bare InAs(110) surface, gain peak (mostly the C-H stretch of CH3 bonded to N; the higher in wavenumber of 2 such) in the infrared difference spectrum (after less before, reacting groups only, field normal to the surface, 20 cm-1 line width) of the step SiMe3(NMe2) → SiMe3* + NMe2*, 1.6 nm² per periodic cell; r2SCAN+rVV10 (remark: not checked against measurements; the product may have lower forms); infrared intensity gained (per cell, as that of one line of the same height): 60 km/mol
amorphous 3:1:1 indium-gallium-zinc oxide, O atom (neighbours Zn at 2.12 Å (which has 4 O), In at 2.12 Å (4 O), In at 2.14 Å (4 O), In at 2.18 Å (6 O); 1.92 Å from the defect) at an O vacancy holding one H (charge +1; as H on metal; the missing O was bonded to 3 In and 1 Zn; nearest metals In at 2.1 Å, In at 2.2 Å, Zn at 2.2 Å, In at 2.4 Å and Ga at 2.9 Å); r2SCAN meta-GGA (remark: such values missed their lab check; a learned potential made the glass); quadrupole coupling C_Q of ¹⁷O: 1.85 MHz; field-gradient asymmetry η: 0.77
pre-reactive complex for gas-phase ligand exchange between Sc(CH3)2Cl and Al(CH3)3 to form Sc(CH3)3 and Al(CH3)2Cl, spin multiplicity 1; ωB97X-D3(BJ); Sc-Cl distance (bond that the reaction breaks): 2.31 Å; Sc-Cl Mayer bond order (bond that the reaction breaks): 1.04; Al-C distance (bond that the reaction breaks): 2.11 Å; Al-C Mayer bond order (bond that the reaction breaks): 0.58; Sc-C distance (bond that the reaction forms): 2.25 Å; Sc-C Mayer bond order (bond that the reaction forms): 0.61
the reaction Ru(tmm)(CO)3* → Ru(tmm)(CO)2* + CO* on Ru(10-15) precovered with 11.8 H per nm², 1.69 nm² cell, tmm: trimethylenemethane; r2SCAN+rVV10//rev-vdW-DF2 (remark: the same calculation in rev-vdW-DF2 missed its lab check on clean surfaces' barriers; a ligand is bound by another atom than usual); activation barrier from the adsorbed reactant: 0.02 eV
Ge (germanium) (space group #227), ordered substitutional alloy with S occupying 1/16 of the Ge sites, charge-neutral Ge15S cell with F-43m symmetry, sheared on the (111) plane in the [11-2] direction, remaining stresses relaxed to zero; RPBE; true shear stress (at 1.4% shear strain): 0.34 GPa; true shear stress (at 3.5% shear strain): 0.84 GPa; true shear stress (at 7% shear strain): 1.57 GPa; true shear stress (at 10.5% shear strain): 2.15 GPa; true shear stress (at 14% shear strain): 2.61 GPa; true shear stress (at 17.5% shear strain): 3.01 GPa
amorphous Ga2O3, O atom (of a hydroxyl; neighbours Ga at 1.89 Å (which has 4 O), Ga at 2.00 Å (4 O); H at 1.035 Å; 1.03 Å from the defect) at an O vacancy holding two H (charge +2; as one H on metal and a hydroxyl; the missing O was bonded to 3 Ga; nearest metals Ga at 1.8 Å, Ga at 1.8 Å, Ga at 2.3 Å, Ga at 2.9 Å and Ga at 3.3 Å); r2SCAN ΔSCF (remark: a learned potential made the glass; without the cell's charged background, about 0.2 eV higher per unit of positive charge); core-level O 1s binding-energy shift (relative to its element's mean in the defect-free film): 0.73 eV
ordered In0.5Ga0.5As, knocked-on indium atom, CuAu-type ordered zincblende, As_4 first-neighbour shell, 144 atoms, T = 0 K, direction about 3° from [100] and 56° to the closest bond, passing 1.9 Å from the As atom 4.5 Å ahead, one MD run with a 18.8 eV recoil; r2SCAN molecular dynamics; distance of the struck atom from its site (at 835.47 fs): 5.79 Å
loss of one H atom from adsorbed CH3OH to the Ir(111) surface, leaving CH3O* and H*, at a CH2CHCH2 precoverage of 2.9 per nm², slab cell with a surface area of 1.03 nm²; harmonic transition-state theory on optB88-vdW//rev-vdW-DF2 (remark: the same calculation in rev-vdW-DF2 missed its lab check on clean surfaces' barriers; any barrier to entering the layer is left out); log10 of the reaction probability per collision from the gas (300 °C, if the layer doesn't block it): -3.0
the gas-phase silylation BBr3 + SiH2Cl2 → BBr2SiHCl2 + HBr; transition-state theory with Eckart tunneling on PBE0-D3(BJ)//ωB97X-D3(BJ) (remark: not checked against measurements); log10 of the rate constant in cm³ molecule⁻¹ s⁻¹ (100 °C, high-pressure limit): -32.3; log10 of the rate constant in cm³ molecule⁻¹ s⁻¹ (200 °C, high-pressure limit): -28.6; log10 of the rate constant in cm³ molecule⁻¹ s⁻¹ (300 °C, high-pressure limit): -26.2; log10 of the rate constant in cm³ molecule⁻¹ s⁻¹ (400 °C, high-pressure limit): -24.4
cleavage of SiH2I2* into SiH2I* + I* on a tetragonal MoSi2(112) slab terminated by Si and pre-covered by 4.0 N(CH3)2 per nm², slab cell with a surface area of 1.24 nm²; optB88-vdW//rev-vdW-DF2 (remark: the same calculation in rev-vdW-DF2 missed its lab check on clean surfaces' barriers; the barrier may be too high, as the path starts above the reactants' lowest state; the surface itself rearranges; the layer rearranges into a higher form than its reference, and a lower one may exist; DFT didn't follow the whole path); activation barrier from the adsorbed reactant: 1.42 eV; reverse activation barrier from the separately adsorbed products: 2.19 eV; energy of the transition state relative to the gas-phase reactant: 0.85 eV; energy of the transition state less that on the clean surface, both relative to the gas: 1.33 eV
monoclinic HfO2 (space group P21/c), In on Hf's site next to Nb on Hf's site, net spin 1 μB at charge +1 and 0 μB at charge 0; HISS (remark: such values missed their lab check); vertical emission energy if radiative (electron capture at charge +1): 4.21 eV
otherwise Cl-covered Si(001)-2×1, reaction Si3H8(g) → Si3H7* + H* (dissociative adsorption) at the two atoms of one dimer (bare Si and bare Si), 2.36 nm² cell; transition-state theory on HSE06-D3(BJ)//r2SCAN+rVV10 with a ωB97M-V cluster correction (remark: r2SCAN+rVV10 missed its lab check on barriers); log10 of the rate of crossing the barrier in s⁻¹ (from the gas at 1 Torr, per free site, 400 °C): 3.2; log10 of the rate of crossing the barrier in s⁻¹ (from the gas at 1 Torr, per free site, 600 °C): 2.5; log10 of the rate of crossing the barrier in s⁻¹ (from the gas at 1 Torr, per free site, 800 °C): 2.2; log10 of the rate of crossing the barrier in s⁻¹ (from the gas at 1 Torr, per free site, 1000 °C): 2.0; log10 of the rate constant of crossing the barrier in s⁻¹ (from the adsorbed state, 400 °C): 9.6; log10 of the rate constant of crossing the barrier in s⁻¹ (from the adsorbed state, 600 °C): 10.2
O-deficient site (V_O) with added S close to the a-HfO2/a-InGaZn4O7 interface, 0.6 Å from interface 1 on the amorphous InGaZn4O7 side; HISS (remark: one site in one model; a nearby site is lower; a lower state of another sort isn't counted; includes a wider rearrangement of the stack; a lower structure may be missing; the passivant doesn't stay bonded at the defect; an unsure charge correction; not checked against measurements); binding energy (positive if bound) relative to a free S atom (Fermi level at the VBM of amorphous InGaZn4O7): 12.47 eV; binding energy (positive if bound) relative to a free S atom (Fermi level at mid-gap of amorphous InGaZn4O7): 5.68 eV
rutile TiO2 (space group P42/mnm), vacancy of O, charge 0, spin 1, about C1 symmetry, nucleus: O with 3 Ti at 1.87 to 2.00 Å, 9.32 Å from the atom with the most spin; DD-PBE0 on HSE06 geometries (remark: the sign means little, as η is near 1); quadrupole coupling eQVzz/h of ¹⁷O: -1.23 MHz
bulk BAs (F-43m) in which Se substitutes for 3.12% of the As (N_Se = 1.1×10²¹ cm⁻³), periodic dopants in charge state q = 0, undoped lattice parameters from r2SCAN, w/o SOC; LAK on r2SCAN geometries (remark: not checked against measurements); band velocity relative to the undoped band's (corrected for the array's band folding, at the Fermi surface): 0.94; spectral weight kept by the unfolded band (at the Fermi surface): 83 %; share of the band on Se (at the Fermi surface): 7.9 %; share of the band on the replaced atom before doping (at the Fermi surface): 1.8 %
Zr (space group P63/mmc), Mn migration by the interstitial mechanism; r2SCAN meta-GGA; magnetic moment of Mn (at the transition state): 0.85 μB; relaxation volume (at the transition state): 12.9 Å³; shortest Mn-Zr distance (at the transition state): 2.32 Å
clean α-quartz SiO2(0001) terminated with Si–O–Si bridges, reaction BCl3 → BCl2* + Cl* (dissociative adsorption), A_cell = 1.44 nm²; HSE06-D3(BJ)//r2SCAN+rVV10 (remark: r2SCAN+rVV10 missed its lab check on barriers; another bond may react more easily; may be largely strain); reverse barrier: 0.45 eV
bare TiN(100), Cl atom (in Cl3Ti; bonded to Ti, and to Ti of the surface; one of 3 alike) of the adsorbed product of the step TiCl4 → TiCl3* + Cl*, coverage 0.86 per nm²; PBEsol ΔSCF on r2SCAN+rVV10 geometries (remark: not checked against measurements; not fully relaxed in its magnetic state; the product may have lower forms); core-level Cl 2p3/2 binding-energy shift (relative to Cl bonded to Ti in gaseous TiCl4, after adding the adsorbate-free surface's work function): -3.80 eV
amorphous-phase Nb2O5, one H2O molecule, at one cell's bottleneck, in a ring of 5 Nb and 5 O atoms, centred 1.65 Å from the nearest atom of the undisturbed glass, closest contact H to O 2.17 Å; r2SCAN on r2SCAN+rVV10 geometries (remark: not checked against measurements; a learned potential made the glass; bonds of the glass change; for the intact gas, which may also react with the glass; one of the path's saddles is unconfirmed, so the barrier may be too low; a lower path may be missing); barrier to permeation (highest point of the easiest path through the glass, relative to the free gas): 0.67 eV; barrier to diffusion (highest point of the easiest path through the glass, relative to the lowest site): 1.33 eV
otherwise bare GaN(11-20) surface, reaction N2H4(g) + H* → N2H3* + H2(g) (exchange with a surface group; the molecule's H atom bonds to the surface group's H atom, and the rest of the molecule stays on the surface) at a surface Ga atom, A_cell = 1.14 nm²; HSE06-D3(BJ)//r2SCAN+rVV10 (remark: its k-points omit Γ, so the gap may be too wide); computed gap of the thin slab with its surface states (before the step): 3.52 eV; highest occupied level of the slab (before the step, relative to vacuum): -6.19 eV; lowest unoccupied level of the slab (before the step, relative to vacuum): -2.67 eV; computed gap of the thin slab with its surface states (at the transition state): 3.84 eV; computed gap of the thin slab with its surface states (after the step, with any gaseous product gone): 3.80 eV; highest occupied level of the slab (after the step, with any gaseous product gone, relative to vacuum): -6.10 eV
amorphous Ga-Zn oxide (Ga:Zn = 5:1), O atom (bonded to 2 Ga and 1 Zn at 1.84 to 2.02 Å), defect-free, quenched sample 6; LAK on r2SCAN geometries (remark: such values missed their lab check; a learned potential made the glass); quadrupole coupling C_Q of ¹⁷O: 5.09 MHz
the aqueous cleavage of the Si-H bond of Si(SiH3)3-H (a cluster model of silicon) by OH⁻, 2 further explicit waters, etchant at 1 mol/L, associative path; ωB97M-V/SMD//B3LYP-D4 (remark: this method missed its lab check; the change with temperature is unreliable); Gibbs energy barrier at 80 °C (largest rise from the reactants or any minimum reached first): 74.1 kJ/mol; log10 of the Eyring rate per bond in s⁻¹ (80 °C, 1 mol/L of etchant): 1.9
Si-doped γ-InSe (space group R3m), 3.12% Si on the In sublattice, 5.3×10²⁰ cm⁻³, bulk, supercell with neutral dopants, site next to 3 Se and 1 In in the upper (+z) half-layer, fixed undoped r2SCAN+rVV10 lattice, Wyckoff site symmetry 3m, spin-orbit coupling omitted; r2SCAN on r2SCAN+rVV10 geometries (remark: the same calculation in HSE06 missed its lab check; another form is close in energy, and other methods may prefer it); computed change in the band gap (undoped host with as many electrons in jellium): -0.005 eV
hydroxylated hexagonal La2O3(0001) with 10.0 × 10¹⁴ OH per cm², band of the antisymmetric Hf-O stretch of O bonded to Hf and three La (mixed with the antisymmetric La-O stretch of O bonded to Hf and three La; one mode per cell) at the reacting site after the step O-H* + O-HfCl3* → (O)2HfCl2* + HCl (earlier: HfCl4 binds at O-H and loses Cl as HCl), 1.2 nm² per periodic cell; DFT (PBEsol) (remark: such values missed their lab check in r2SCAN+rVV10; one of several forms of this termination; the product may have lower forms; less sure, as it couples to atoms that were held); harmonic wavenumber: 515 cm-1
zinc-blende CdTe (space group F-43m), interstitial Ru, with the pure elements as reservoirs; r2SCAN+rVV10 with HSE06 band edges (remark: a lower state may be missing; not checked against measurements); formation energy with Fermi level in mid gap: 3.15 eV; most stable charge with Fermi level in mid gap: 1 e
a single H adatom on Pt(100); RPBE (remark: the same calculation in r2SCAN+rVV10 missed its lab check on barriers); hopping diffusion barrier in the easiest direction: 0.177 eV
In-Ga-O in the amorphous phase (In:Ga at. ratio 1:5), O atom (neighbours Ga at 1.83 Å (which has 4 O), Ga at 1.95 Å (5 O), In at 2.07 Å (4 O); 2.74 Å from the defect) at an O vacancy (charge +2; the missing O was bonded to 1 In and 2 Ga; nearest metals Ga at 2.2 Å, Ga at 2.4 Å, Ga at 2.8 Å, Ga at 2.8 Å and In at 2.9 Å), broadening width 1 eV, energies corrected to reproduce the experimental peak in ZnO; r2SCAN with half a core hole (remark: such values missed their lab check; a learned potential made the glass); onset of the O K-edge absorption (where the cross-section reaches 0.25 Mb): 532.08 eV; centroid of the O K-edge absorption (over 528 to 548 eV): 538.99 eV; peak energy of the O K-edge absorption (1st of 4 peaks): 536.5 eV; peak energy of the O K-edge absorption (2nd of 4 peaks): 538.6 eV; peak energy of the O K-edge absorption (3rd of 4 peaks): 542.9 eV; peak energy of the O K-edge absorption (4th of 4 peaks): 546.0 eV
ZrSi2 (zirconium disilicide) (space group #63), Nb_Zr, chemical potentials bounded by the elemental phases or spontaneous vacancy formation, competing compounds not considered; optB86b-vdW on r2SCAN geometries (remark: not checked against measurements); solution energy (Zr-rich, Nb from bulk Nb): 1.01 eV; solution energy (Si-rich, Nb from bulk Nb): -1.00 eV
zinc-blende GeSi (space group F-43m), Na on Si's site, ordered model, neutral, 1 unpaired electron, 1e20 defects/cm³; HSE06 (partly with r2SCAN force constants) + T-matrix and Boltzmann transport (remark: the same calculation in r2SCAN missed its lab check; leaves out scattering by the defect's spin or reorientation; the change in the bonds probably reaches beyond the atoms calculated; rough, as its spin state depends on the k-points; the real, disordered material conducts heat much less well; rough, as an atom is too loosely held to be harmonic); mean phonon-defect scattering rate from the mass change alone (0.5 THz): 4.6e-05 ns⁻¹; mean phonon-defect scattering rate from the mass change alone (1 THz): 0.00077 ns⁻¹; mean phonon-defect scattering rate from the mass change alone (1.5 THz): 0.0043 ns⁻¹; mean phonon-defect scattering rate from the mass change alone (2 THz): 0.017 ns⁻¹; mean phonon-defect scattering rate from the mass change alone (3 THz): 0.21 ns⁻¹; mean phonon-defect scattering rate from the mass change alone (4 THz): 0.27 ns⁻¹
the gas-phase protolysis B(CH3)3 + N2H4 → B(CH3)2(NHNH2) + CH4; PBE0-D3(BJ)//ωB97X-D3(BJ) (remark: the same calculation in ωB97M-V missed its lab check on activation energies); activation enthalpy at 298 K (from separated reactants, singlet path): 68.2 kJ/mol
acetic-acid cleavage of the Si–N bond in Si(NHSiH3)2F–NHSiH3 (Si3N4 cluster model) in aqueous solution, associative pathway, 3 additional explicit waters, etchant concentration 1 mol/L; LC-ωPBE-D3(BJ)/SMD//B3LYP-D4 (remark: this method missed its lab check; the change with temperature is unreliable; ωB97M-V's Si-N barriers are far below those from measured etch rates); log10 of the Eyring rate per bond in s⁻¹ (80 °C, 1 mol/L of etchant): 3.0
In-Ga-O in the amorphous phase (In:Ga at. ratio 3:1), O atom (bonded to 3 In; 2.65 Å from the defect) at interstitial H (charge -1; as a hydroxyl; nearest metals In at 2.3 Å, In at 2.4 Å, In at 2.7 Å, In at 2.9 Å and In at 2.9 Å); LAK on r2SCAN geometries (remark: such values missed their lab check; a learned potential made the glass; metals trap two of the electrons, and in HSE06 such forms are almost never as stable as charge +1); quadrupole coupling C_Q of ¹⁷O: 3.34 MHz